[PBE0] CdMnSe2 [No. 8], (001)-plane biaxial strain: -1.6%: magnetic moment = 0.00 μ_B/atom
[DFT (r2SCAN)] Li2RhO3 [Immm]: electronic density of states near the Fermi level (within about 0.2 eV) = 0.490 states/eV per atom
[DFT (r2SCAN)] AlNbZn2 [No. 123]: B_0 = 136 GPa
[vdW-DF3-opt2] AgCrHf2 [No. 123]: electronic density of states near the Fermi level (within about 0.2 eV) = 0.930 states/eV per atom, mean Fermi velocity ⟨v_F⟩ = 3.188 10⁵ m/s
[DFT (r2SCAN)] CuNiRh8 [No. 123], external pressure of 8 GPa: ΔV/V_0 = -2.850 %
[PBEsol+SOC] CuMnZn6 [No. 123]: magnetic moment = 0.38 μ_B/atom
[rVV10] C6H8N2O4 [P21/c]: formation energy from the elements = -0.49 eV atom⁻¹
[HSE06+D3] C51H33Cl3O4S4 [No. 1], external pressure of 2 GPa: calculated E_g = 3.39 eV
[hybrid DFT (HSE06)] B2O6SnV [No. 148], uniaxial strain ∥ [0001]: -0.8%: V/N = 10.9 Å3/atom
[DFT (r2SCAN)] AgCl3Na2 [No. 164]: calculated E_g = 3.46 eV
[WC] Au: electronic density of states near the Fermi level (within about 0.2 eV) = 0.291 states/eV per atom, mean Fermi velocity ⟨v_F⟩ = 13.22 10⁵ m/s
[LAK] Br4CaK2 [No. 139]: hole effective mass m_h* harmonically averaged over directions = 1.857 m_0